* SiH2(NEt2)2 adsorbed on Si(111), with one CH3 on each top Si atom, non-dissociative adsorption, θ = 0.65 nm⁻²: r2SCAN+rVV10 adsorption-induced deformation energy of the surface 0.00 eV, adsorbate deformation energy 0.06 eV, E_int between the deformed adsorbate and surface -0.60 eV, non-local van der Waals contribution to the adsorption energy -0.45 eV
* Si(110) with an overlayer of SiO2 (model 2), Si atom (bonded to 4 O at 1.53 to 1.69 Å; 1.5 Å from the defect's centre; 3.0 Å into the amorphous SiO2 from the interface) at an O dangling bond (backed by one Si) (charge -1; 3.6 Å into the amorphous SiO2 from the interface) in a stack: PBEsol ΔSCF on HSE06 geometries (remark: atoms' shifts narrowly missed their lab check; one small model of the interface; the frozen core made Si's shifts 12% too large in test molecules; includes this model's interface dipole) Si 2p BE shift (zero at the mean line inside defect-free Si) 0.96 eV, initial-state Si 2p CLS vs. the mean line of the defect-free Si interior -1.14 eV, final-state contribution to the Si 2p core-level shift relative to the mean line inside defect-free Si 2.10 eV